Calculations on a molybdenum monovacancy (VMo) in orthorhombic magnesium telluromolybdate (P21212) with r2SCAN+rVV10 with HSE06 band edges yield a (2-/6-) defect level above the top of the valence band of 2.66 eV and a (2-/6-) defect level below the bottom of the conduction band of 1.53 eV.
Calculations on a silver monovacancy (VAg) in orthorhombic AgSe2Tm (P212121) with r2SCAN with HSE06 band edges (remark: 4f levels left out) yield a (0/-) defect level above the top of the valence band of 0.03 eV and a (0/-) defect level below the bottom of the conduction band of 2.02 eV.
With r²SCAN, we obtain for the (010) surface of SrCaSiO4 (P21/m) (ending in O over SrCaSiO2) a surface energy per unit area of 0.8 J m⁻².
Calculations on monoclinic C13H14Cl2N2Pb(011) surface (P21/m) (top layer Cl, then PbH, H, C, CH, H, NCl, C2N and CH, from the bulk band edges) with r2SCAN+rVV10 yield a conduction band minimum below the vacuum level of 3.1 eV.
With HSE, we obtain for the vacancy–vacancy complex (VO–VO) in rutile germanium oxide (P42/mnm) (remark: v_O–v_O(+4) may not be converged) a metastable (4+/3+) defect level above the top of the valence band of 2.12 eV and a metastable (4+/3+) defect level below the bottom of the conduction band of 1.62 eV.
Calculations on Fe on Er's site in CsErCdTe3 (Cmcm) (in the growth that favours it most) with r2SCAN+rVV10 with HSE06 band edges yield a formation energy in the +1 charge state with the Fermi level at the valence band maximum of 1.29 eV, a formation energy in the 0 charge state with the Fermi level at the valence band maximum of 1.27 eV, a formation energy in the -1 charge state with the Fermi level at the valence band maximum of 1.93 eV and a formation energy in the -2 charge state with the Fermi level at the valence band maximum of 4.13 eV.
Calculations on Hf vacancy in monoclinic HfO2 (P21/c) with HSE (remark: v_Hf(-4) may not be converged) yield a total magnetic moment in charge state -4 of 0 μB.
With HSE, we obtain for Zr_i migration in 4H-silicon carbide (net charge +4) a migration energy in the (0 0 1) plane of 1.85 eV.